compound; symmetry; system; theory; remark; result
Ba3In2P4; C2/c, #15; In-on-Ba antisite defect, 4e (0, 0.1, 0.25); r2SCAN+rVV10 with HSE06 band edges; further charges may be stable; "E_ZPL (electron capture, initial charge 0) 1.01 eV; reorganisation energy λ for electron capture by a centre of charge 0 0.33 eV; mean phonon energy Eph for capture of an electron by the 0 charge state 21 meV; lower limit of the Huang-Rhys parameter for electron capture at q = 0 15.3; classical barrier for nonradiative electron capture in the 0 charge state 0.36 eV; free-to-bound emission peak (radiative electron capture, initial q = 0) 0.68 eV"
ordered Hf0.5Zr0.5O2; P-1, #2; hafnium–zirconium anti-site defect pair, charge: 0; r²SCAN; -; energy cost of swapping two nearby atoms 0.00 eV
monoclinic HfO2; P21/c; Mg on Hf's site next to interstitial H; r²SCAN; -; "pair binding energy ((Mg_Hf–H_i)′ from Mg_Hf′′ + H_i•, positive = bound) 1.04 eV; pair binding energy ((Mg_Hf–H_i)′′′ from Mg_Hf′′ + H_i′, positive = bound) -0.26 eV"
Sr6Cr2RuO12; C2/m, #12; -; r²SCAN; -; "m(Cr) 1.86 μ_B; m(Ru) -1.35 μ_B"